compound, symmetry, system, method, remark, result
polar orthorhombic (Pca21) Hf0.5Zr0.5O2 with Mg on 6.25% of the cation sites and compensating vacancies on 3.12% of the O sites, -, "(001) film at 0% biaxial strain, one quasi-random Hf15Zr15Mg2O62 cell, single domain, axis 1 the long one and 3 along the polarization as counted from fluorite", DFT (r2SCAN), not checked against measurements, "d33,eff of a clamped film along the film normal -1.69 pm/V"
vanadium disilicide, P6_222, "freestanding nanowire (growth direction [0001], diameter 0.48 nm), 9 atoms per unit cell, composition V3Si6", DFT (r2SCAN), "not checked against measurements; partly reconstructed from the ideal cut; magnetic here, unlike the bulk, perhaps spuriously", "E − E_bulk per atom at 0 K 1.353 eV per atom; energy relative to bulk, normalised to the nominal surface area (T = 0 K) 2.06 J/m2"
α-quartz SiO2, P3221, "Ga on Si's site next to P on Si's site, charge -1, spin 1/2, about C1 symmetry, nucleus: Ga with 4 O at 1.79 to 1.83 Å, part of the defect, 3.14 Å from the atom with the most spin", r2SCAN on HSE06 geometries, this charge is never the stable one, ⁶⁹Ga quadrupole coupling constant 11.9 MHz; spin density integrated over the atom's Voronoi cell 0.000 electrons
"substrate-free ZrO2 film 5 cation layers thick, cut parallel to the (100) plane of the cubic Fm-3m crystal", -, "both faces clean, not allowed to lower its symmetry", one-shot HSE06 on r2SCAN+rVV10 orbitals and geometries, not checked against measurements; keeps its phase only while its symmetry is held; the k-mesh can miss a band edge, bulk-referenced electron affinity (average of the two surfaces) 3.56 eV
3C-SiC, F-43m, "Co on C's site, charge +1, Co relaxed off the site, like an interstitial beside a vacancy, no free-carrier scattering, 1e20 defects/cm³, 300 K, relaxation-time approximation", r2SCAN + T-matrix and Boltzmann transport, this method missed its lab check on dopants that give free carriers; the defect's scattering is probably a little low; may not be converged in the phonon mesh, phonon frequency f_50 at 50% of the accumulated κ_ph 1.9 THz; phonon MFP at 50% thermal conductivity accumulation 2400 nm
a-InGaZnO4 (cooling rate 270 K/ps), -, "Zn atom (bonded to 4 O; 3.04 Å from the defect) at an O vacancy (charge +2; the missing O was bonded to 1 Ga and 2 Zn; nearest metals Ga at 2.0 Å, Ga at 3.0 Å, Zn at 3.0 Å, Zn at 3.0 Å and Ga at 3.1 Å)", HSE06 on r2SCAN geometries, such values missed their lab check; a learned potential made the glass; includes a lasting rearrangement of the glass, ⁶⁷Zn NMR quadrupolar coupling parameter C_Q 23.1 MHz
"La:ZrO2 in the antipolar Pbca phase, 6.25 cation% La, with compensating V_O on 1.56% of O sites", -, "no applied stress, one SQS realization with cell contents Zr30La2O63", r2SCAN+rVV10, -, mean net Bader charge of La 2.14 e; mean net Bader charge of Zr 2.68 e; mean net Bader charge of O -1.35 e
InP, F-43m, "in tension along [110], other stresses relaxed", DFT (r2SCAN), -, minimum acoustic wave modulus ρv_min² (20% strain in tension) 5.2 GPa